## FeNi₆Ge (iron nickel germanide) (P4/mmm)
DFT-r2SCAN results
density of states within about 0.4 eV of the Fermi level: 0.574 states/eV per atom
spin polarisation near the Fermi level: -46.53 %
largest spin moment on one atom: 3.265 μB

## SrIrGe₃ (strontium iridium germanide) (I4mm), (100) slab, 11.1 Å thick layer
DFT-r2SCAN results
mean distance to the nearest neighbour: 2.600 Å
distance between the film's outermost nuclei: 9.193 Å
shortest distance between two atoms: 2.403 Å

## GaBNP (112̄0) surface (P3m1), 6.4 Å thick layer
DFT-r2SCAN results
ionization potential: 5.5 eV

## ZnSiO3 (Pnma), (100) surface, 9.8 Å film
HISS results
ionization potential: 8.0 eV

## InAl₅P₂As₄ (P1), neutral Al-on-As antisite (Al_As) (site 1 of 4), 24-atom supercell, referenced to the pure elements
MS0 results
remark: doubtful: it includes the strain energy of another functional's geometry
formation energy: 3.8 eV

## MgHf₄N₅ (magnesium hafnium nitride), (001)-oriented film, film thickness ~9 Å, {100}-oriented with respect to the parent cubic axes, Zn in place of the outermost Mg
rev-vdW-DF2 results
work function: 2.3 eV

## Sn2SSe (R3m), neutral Sn vacancy (next to 3 Se), 28-atom cell, from the pure elements
DFT-r2SCAN results
remark: doubtful: it includes the strain energy of another functional's geometry
formation energy: 0.8 eV

## Y₃GeTe₂ (P3̄m1), neutral H interstitial defect (Hᵢ), 24-atom supercell, referenced to the pure elements
vdW-DF3-opt2 results
remark: doubtful: it includes the strain energy of another functional's geometry
formation energy: 0.0 eV

## ZrInSb₂ (zirconium indium antimonide) (Amm2)
DFT-r2SCAN results
formation energy: -0.4 eV/atom

## In₂Ga₃P₂Sb₃ (010) surface (Cm), 8.5 Å thick layer
DFT-PBEsol results
surface energy: 0.5 J/m2

## Na₂TeI₆ (R3̄)
HSE06+D3 results
theoretical band gap: 2.7 eV

## Zr3C2Sn (P63/mmc), Hf substituting for Zr (3-fold site), 1 in 18
MS-PBEl results
density of states within about 0.4 eV of the Fermi level: 0.263 states/eV per atom

## Rb2CaMgSb2 (P-4m2), neutral Rb-on-Ca antisite, 24-atom cell
DFT-PBEsol results
net spin moment of the cell: 1 μB
largest spin moment on one atom: 0.137 μB

## ZrTi₃Nb₃ intermetallic, (001)-oriented film, ca. 15 Å thick, in the ordered crystal's own setting, outermost Zr sites occupied by Hf
DFT-PBEsol results
density of states within about 0.2 eV of the Fermi level: 1.520 states/eV per atom

## LiCuAg₂Cl₄ (lithium copper silver chloride) (I4̄2m)
DFT-r2SCAN results
formation energy: -0.9 eV/atom

## WTiSi₃C₅ (P3m1)
DFT-HSE06 results
density of states within about 0.4 eV of the Fermi level: 0.228 states/eV per atom

## YAgS₂ (yttrium silver sulfide) (C2/m), (110) slab, 11.5 Å thick layer
DFT-HSE06 results
theoretical band gap: 3.3 eV

## Ta3W (P4/mmm)
DFT-PBEsol results
density of states within about 0.4 eV of the Fermi level: 1.063 states/eV per atom

## Ir₂CoPt intermetallic (R3m), (112̄0) slab, 8.1 Å thick layer
DFT-PBEsol results
mean distance to the nearest neighbour: 2.523 Å
distance between the film's outermost nuclei: 6.709 Å
shortest distance between two atoms: 2.415 Å

## Ba₂VN₃ (barium vanadium nitride) (Cmcm), neutral Ba vacancy defect (Va_Ba), 36-atom supercell
DFT-HSE06 results
theoretical widest gap near the Fermi level: 0.999 eV
theoretical gap between filled and empty levels: 0.469 eV
net spin moment of the cell: 2 μB
largest spin moment on one atom: 0.400 μB

## MgLaPd2Ga (I-4m2), Pb substituting for Ga, 1 in 5
DFT-r2SCAN results
lattice constant a: 4.183 Å
lattice constant c: 11.94 Å
mean distance from the doped site to its 8 nearest neighbours: 2.924 Å
change in volume per atom: 2.215 %

## CrP₂ (chromium diphosphide) (C2/m), (100) slab, 7.1 Å thick layer
DFT-PBEsol results
surface energy: 1.7 J/m2

## CsLi₂BiBr₆ (cesium lithium bismuth bromide) (R3̄), (112̄0) slab, 3.5 Å thick layer
DFT-HSE06 results
theoretical smallest direct gap: 2.080 eV

## La₂PdAgGe₂ (lanthanum palladium silver germanide) (P6̄m2), (112̄0) slab, 6.6 Å thick layer
r²SCAN+D3(BJ)+SOC results
density of states within about 0.2 eV of the Fermi level: 0.790 states/eV per atom

## MoCr₄ intermetallic (I4/m), (100) slab, 16.1 Å thick layer
DFT-r2SCAN results
surface energy: 3.5 J/m2

## Ag₄TeO₄S (P2₁3), Cd substitutional on Ag (Cd_Ag) (3-fold site), 1 out of 16
SevenNet-l3i5+D3(BJ) (machine-learned potential) results
substitution energy: -1.0 eV

## Zr₂TiVC₄ (zirconium titanium vanadium carbide) (R3m)
DFT-HSE06 results
density of states within about 0.2 eV of the Fermi level: 0.233 states/eV per atom

## Zr₂Ir₂NiCuAl₂ (P4̄m2), neutral Ir-on-Al antisite (Ir_Al), 32-atom supercell
DFT-r2SCAN results
mean outward shift of the defect site's first shell of neighbours: 0.066 Å
largest shift of a host atom: 0.407 Å

## In₂Al intermetallic (Fddd)
DFT-r2SCAN results
lattice constant a: 5.692 Å
lattice constant b: 9.461 Å
lattice constant c: 20.82 Å

## hcp Hf (P63/mmc), (0001) surface, 15.0 Å film
DFT-PBEsol results
work function: 4.4 eV
observed: Hf (P63/mmc): work function = 3.53 eV (thermal work function, thermionic)

## wolframite-type magnesium molybdate
DFT-r2SCAN results
lattice constant a: 4.683 Å
lattice constant b: 5.693 Å
lattice constant c: 4.888 Å

## PtNi4Cu4 (I4/mmm), (100) surface, 7.6 Å film
DFT (LDA) results
remark: doubtful: it includes the strain energy of another functional's geometry
surface energy: 3.0 J/m2